Simulation summary

Q: What does rev-vdW-DF2 give for the formation of CHCHC* and adsorbed atomic carbon from CCHCHC* on iridium (111) precovered with O at an areal density of 3.9 at./nm² (surface cell area 1.03 nm²) (remark: not checked against measurements)?
A: The energy change of the surface reaction, each species adsorbed on its own is 0.88 eV.

Q: What does transition-state theory on r2SCAN+rVV10 give for the reaction Mo(CO)6 → Mo(CO)5* + CO* at a full inhibitor layer of benzenethiol (bound by PhSH → C6H5* + S* + ½ H2; 2.0 per nm²) on clean molybdenum (110) surface (1.54 nm² periodic slab, gas held at 10 Pa) (remark: not checked against measurements; with estimated vibrations)?
A: The log₁₀ of the Arrhenius prefactor for the surface reaction starting from the adsorbed state, in s⁻¹, at 250 °C is 9.0 and the log10(k/s⁻¹) from the adsorbed state at 250 °C is 5.7.

Q: What does ωB97M-V//ωB97X-D3(BJ) give for the gas-phase dissociative ionization e⁻ + HfBr(NMe2)2 → Hf(NMe2)2⁺ + Br + 2 e⁻ (remark: not checked against measurements)?
A: The thermochemical threshold E_th(0 K) is 10.26 eV.

Q: What does LAK on r2SCAN geometries give for an O atom (neighbours Zn at 1.88 Å (which has 4 O), Zn at 1.98 Å (3 O), Zn at 2.04 Å (4 O), In at 2.49 Å (6 O); 2.61 Å from the defect) at an O vacancy holding one H (charge +1; as H on metal; the missing O was bonded to 1 In and 3 Zn; nearest metals Zn at 1.8 Å, Zn at 2.0 Å, In at 2.2 Å, Zn at 2.6 Å and Ga at 3.3 Å) in am-InGaZnO4 (remark: such values missed their lab check; a learned potential made the glass)?
A: The ¹⁷O quadrupole coupling C_Q (eQV_zz/h) is -1.62 MHz and the electric field gradient asymmetry parameter is 0.39.

Q: What does DFT-r2SCAN give for a pair made of oxygen in an interstitial position and a substitutional germanium impurity in Si (charge 0, C1 but nearly Cs symmetry, local vibrational mode: the 2nd highest of 2, mostly of atoms other than the defect's O)?
A: The ω_harm is 625 cm^-1 and the ω_harm (64-site cell, 1 k-point) is 630 cm^-1.

Task: estimate the PBEsol ΔSCF on HSE06 geometries result for the mean line of the regular Si atoms inside the amorphous Si3N4 in a stack of Si3N4/Si(001) (remark: one small model of the interface; the frozen core made Si's shifts 12% too large in test molecules; includes this model's interface dipole).
Answer: Si 2p core-electron binding energy shift (ΔCEBE), with the average inside the silicon set to zero 2.37 eV

Q: What does DFT-PBEsol give for wurtzite Al0.67Sc0.33N with Y on 16.7% of the cation sites ((0001) film at 0% biaxial strain, one quasi-random Al24Sc16Y8N48 cell) (remark: not checked against measurements)?
A: The longitudinal wave velocity along the c axis at constant electric displacement is 7.49 km/s.

Task: estimate the DFT-PBEsol result for Y-doped rocksalt AlN with 25% of the cation sites substituted (no applied stress, one SQS realization with cell contents Al36Y12N48) (remark: the same calculation in r2SCAN+rVV10 missed its lab check).
Answer: energy above the wurtzite phase 255.5 meV per formula unit

Task: estimate the PBE0-D3(BJ)/SMD//B3LYP-D4 result for the reaction of HCl with In(OH)2(H2O)–SbH2 (model compound for InSb) that cleaves the In–Sb linkage in aqueous solution (3 extra explicit H2O, [preassociated etchant] = 1 M, via initial coordination of the entering group to the metal) (remark: this method missed its lab check; the metal has fewer neighbors than in many solids, so may react far more easily than its film; the metal may hold too few waters; ωB97M-V's barriers on metals are below measured ones).
Answer: Gibbs free energy barrier at 25 °C (largest rise from the reactants or any preceding minimum) 128.3 kJ mol⁻¹ and log10 of the pseudo-first-order Eyring rate constant per bond in s⁻¹ at 25 °C and 1 mol/L preassociated etchant -9.7

Q: What does DFT-r2SCAN give for LaOsSi3 (I4mm) (r2SCAN-relaxed structure)?
A: The mean Fermi velocity v_F is 6.12 ×10⁵ m/s.

Task: estimate the r2SCAN+rVV10//rev-vdW-DF2 result for Al(N(CH3)2)3Cl* on Al-terminated RuAl(100) (remark: the same calculation in rev-vdW-DF2 missed its lab check).
Answer: formation energy relative to Al(s), CH4(g), NH3(g), HCl(g) and H2(g) 0.44 eV

Task: estimate the CCSD(T)//ωB97X-D3(BJ) result for neutral loss of NH2 on electron ionization of gas-phase H2NCH2CH2NH2 (giving rearranged NH2CH2CH2⁺ + 2e⁻) (parent molecule: ethylenediamine).
Answer: thermochemical threshold E_th(0 K) 8.90 eV

Task: estimate the harmonic transition-state theory on RPBE//rev-vdW-DF2 result for chlorine transfer from adsorbed SiH3Cl to the Si-terminated (10-11) surface of hexagonal MoSi2 to form adsorbed SiH3 (remark: the saddle is mainly another motion than the bond's breaking; further bonds break past the saddle).
Answer: lg(k_rev/s⁻¹) at 300 °C, site-normalised, unit coverages 5.3 and log10 of the reaction probability per gas-surface collision at 300 °C -7.7

Q: What does DFT-HSE06 give for LaMgSi2 (I4_1/amd) (r2SCAN-relaxed structure)?
A: The (ρ₀λ)_a, constant mean free path is 27.0 ×10⁻¹⁶ Ω m², the product of bulk resistivity and electron mean free path for current along c, with constant mean free path is 56.6 ×10⁻¹⁶ Ω m² and the constant-mean-free-path ρλ (harmonic mean over the three principal axes) is 32.7 ×10⁻¹⁶ Ω m².

Q: What does r2SCAN+rVV10//rev-vdW-DF2 give for the elementary step CCHCHCC* → CHCHCC* + C* on CoAl(110) with mixed Al/Co termination (remark: the same calculation in rev-vdW-DF2 missed its lab check; the slab's lower magnetic state isn't used)?
A: The activation energy from the adsorbed reactant is 1.57 eV.

Task: estimate the DFT-r2SCAN result for arsenic diffusing interstitially in Ge (path: the lowest for long-range travel, charge +1) (remark: a rival form or path lies close; this method missed its lab check).
Answer: E_m(ΔV/V_0 = -1.5%, hydrostatic strain) 0.185 eV, E_m(ΔV/V_0 = +1.5%, hydrostatic strain) 0.225 eV, E_m at -2% biaxial (001) in-plane strain, most favourable orientation 0.263 eV, E_m at +2% biaxial (001) in-plane strain, most favourable orientation 0.295 eV, E_m under [110] uniaxial stress at -1% strain (most favourable orientation) 0.202 eV and E_m under [110] uniaxial stress at +1% strain (most favourable orientation) 0.195 eV

Q: What does transition-state theory on r2SCAN+rVV10 give for tetrakis(tert-butoxo)hafnium adsorbed on a full inhibitor layer of trimethoxy(propyl)silane (bound by Si(nPr)(OMe)3 → SiC6H15O3* + ½ H2; 1.9 per nm²), less one molecule per cell, on clean ruthenium (0001) surface (1.57 nm² supercell) (remark: not checked against measurements; with estimated vibrations)?
A: The Arrhenius activation energy of molecular desorption at 250 °C is 1.15 eV, the log10 of the prefactor of molecular desorption in s⁻¹ at 250 °C is 20.8, the base-10 logarithm of the rate constant for desorption of the intact molecule in s⁻¹ at 150 °C is 7.1, the base-10 logarithm of the rate constant for desorption of the intact molecule in s⁻¹ at 250 °C is 9.8 and the base-10 logarithm of the rate constant for desorption of the intact molecule in s⁻¹ at 350 °C is 11.5.

Task: estimate the DFT-r2SCAN result for antipolar orthorhombic (Pbca) ZrO2 with Y on 6.25% of the cation sites and compensating vacancies on 1.56% of the O sites, with the dopants filling adjacent cation planes in turn, normal to the polar phase's c axis (fully relaxed Zr30Y2O63 supercell) (remark: not checked against measurements).
Answer: total energy relative to the ferroelectric orthorhombic phase (Pca21) -8.0 meV per formula unit

Q: What does rev-vdW-DF2//r2SCAN+rVV10 give for the reaction Si2H6(g) → Si2H5* + H* (dissociative adsorption; Si2H5 goes to the Si atom and H to the As atom) at the two atoms of one dimer (bare Si and bare As) on clean (001) surface of silicon with 2×1 periodicity (2.36 nm² surface cell) (remark: r2SCAN+rVV10 missed its lab check on barriers; a lower path may exist)?
A: The barrier height referenced to the adsorbed state is 1.04 eV, the transition-state energy relative to the separated reactants is 0.42 eV and the overall activation energy, largest rise from any state to a later one is 1.04 eV.

Q: What does DFT-PBEsol give for a 4-atom Au cluster on bare MgO(100) (lowest form found, unreacted with the surface) (remark: the same calculation in r2SCAN+rVV10 missed its lab check)?
A: The E_b/n relative to isolated adatoms (positive = attractive) is 1.23 eV, the energy required to detach a single atom from the cluster onto the bare surface as an isolated adatom is 2.09 eV, the E_form per atom (vs. bulk metal) is 1.32 eV, the E_bind per atom, free-atom reference (positive = stable) is 2.41 eV and the dissociation energy into adsorbed 2-atom and 2-atom clusters is 0.82 eV.

Q: What does PBEsol at r2SCAN's lattice give for a pair made of a hafnium vacancy defect and a silicon-on-hafnium substitution in monoclinic HfO2 (charge -4, C1 symmetry, local vibrational mode: the highest of 3) (remark: its lab check passed, but had no case like this)?
A: The ω_harm is 1081 cm^-1.

Q: What does HSE06-D3(BJ)//r2SCAN+rVV10 give for the reaction N-AlMe2* + NH2 → N-AlMe(CH2)* + NH3 (hydrogen abstraction by a radical; following N-H* + AlMe3 → N-AlMe2* + CH4; the grafted Al is bonded to one N and one NH2 of the surface) on AlN(10-10), with one NH2 on each top Al and one H on each top N (0.93 nm² cell) (remark: not checked against measurements)?
A: The E_act (adsorbed reactants → TS) is 0.20 eV, the transition-state energy relative to the separated reactants is 0.03 eV, the back-reaction barrier from the surface-bound products is 0.73 eV and the overall E_a (max. rise from any state to a later state, incl. desorption) is 0.20 eV.

Task: estimate the scalar-relativistic r2SCAN result for a pair of neutral Cd and La atoms in vacuum (head-on impact, CM-frame energies, lowest electronic state obtained) (remark: not checked against measurements).
Answer: closest-approach distance at 300 eV 0.989 angstrom, closest-approach distance at 1000 eV 0.731 angstrom and closest-approach distance at 3000 eV 0.529 angstrom

Task: estimate the r2SCAN+rVV10 result for the removal of one surface atom as H2O(g) on initially bare wurtzite ZnO(10-10), after adsorbing 3.0 HF per nm² (1.34 nm² cell) (remark: not checked against measurements; an upper bound).
Answer: energy of removal at the most favourable site found, using surface ligands where any are needed 1.77 eV

Q: What does r2SCAN-D4//ωB97X-D3(BJ) give for the gas-phase ion-pair formation e⁻ + AlMe2(OCH2CF3) → AlMe(OCH2CF3)⁺ (rearranged) + CH3⁻ + e⁻ (remark: not checked against measurements)?
A: The thermochemical threshold E_th(0 K) is 9.51 eV.

Q: What does DFT (LDA) give for rutile-phase TiO2 containing 2 Al in place of Ti and 1 vacant O site per 8 formula units (most stable of the arrangements considered, (100) epilayer, +1% equibiaxial strain, symmetry P1, directions of the ideal rutile lattice, one domain at 0 K, strain held constant) (remark: the same calculation in r2SCAN+rVV10 missed its lab check; undoped rutile TiO2 comes out much too soft)?
A: The ⟨ε_s⟩ is 46.2, the static relative permittivity along the film normal is 30.0, the static relative permittivity along the a axis is 30.1, the static dielectric constant along b is 31.7 and the c-axis static κ is 76.9.

Task: estimate the r2SCAN + Landauer transport result for the (21-31) twin boundary of TaN with the WC structure (remark: this method missed its lab check on pure metals' clean boundaries; sensitive to the cell, as the crystal has few channels).
Answer: areal resistance 47.9 fΩ m², mean electron reflectivity 61.9 % and Landauer conductance divided by cross-sectional area 0.01293 ×10¹⁵ S/m²

Q: What does r2SCAN-D4/SMD//B3LYP-D4 give for the reaction HBr + InCl2(AsH2)(H2O) → AsH3 + InBrCl2(H2O) in aqueous solution (in pure water, 1 M undissociated molecules, continuum solvation only) (remark: checked against only a few measurements)?
A: The Δ_rG(25 °C) is -42.3 kJ mol⁻¹.

Q: What does DFT-HSE06 give for antisite silicon on the hafnium sublattice in HfSiO4 (I4_1/amd) (most stable configuration of each charge state) (remark: the supercell may bias an open shell's anisotropy; it may have changed its form; not checked against measurements)?
A: The thermodynamic transition level ε(-1/-2) relative to the valence band maximum under +2% biaxial strain in the (001) plane is 5.211 eV.

Task: estimate the PBE0-D3(BJ) result for the gas-phase reaction ZnMe(OEt) → ZnMe + OEt.
Answer: Zn-O bond distance to the departing ligand in the reactant complex 1.768 angstrom, total WMBO to the leaving ligand 0.40, relaxed force constant of the breaking bond 337 N/m, Σq_Bader over the atoms of the leaving ligand, reactant state -0.65 e and unrelaxed electronic dissociation energy 367 kJ mol⁻¹

Task: estimate the PBEsol on HSE06 geometries result for a Si vacancy (charge -1; spin moment 1 μB; 1.8 Å into the Si from the interface; nearest its centre are O at 1.5 Å, Si at 2.3 Å and Si at 2.3 Å) in a stack of Si4O5N2 on Si(001) (remark: atoms' shifts narrowly missed their lab check; one small model of the interface).
Answer: initial-state O 1s binding energy shift due to the defect, for a single atom 1.5 Å from the defect centre 0.13 eV, initial-state Si 2p BE shift due to the defect for the atom with the lower of 2 distinct values 2.3 Å from its center -0.59 eV, change in Si 2p binding energy on introducing the defect (initial-state model, single atom, higher in value of 2 kinds of site 2.3 Å from the defect centre) 0.31 eV, initial-state Si 2p binding energy shift due to the defect, for a single atom 2.4 Å from the defect centre -0.84 eV, initial-state Si 2p binding energy shift due to the defect, for a single atom 2.5 Å from the defect centre 0.24 eV and initial-state O 1s binding energy shift due to the defect, for a single atom 3.4 Å from the defect centre -0.29 eV

Task: estimate the ωB97X-D3(BJ) result for gaseous GeCl4(NMe3)⁺ (doublet, in loosely held pieces, cation of: tetrachloro(trimethylamine)germanium).
Answer: net Hirshfeld charge on the Ge atom 0.43 e, minimum Hirshfeld charge on a single Cl atom -0.09 e, highest net charge on an individual chlorine atom from Hirshfeld population analysis -0.04 e, Ge Hirshfeld spin population 0.00 and per-atom Cl Hirshfeld spin population 0.00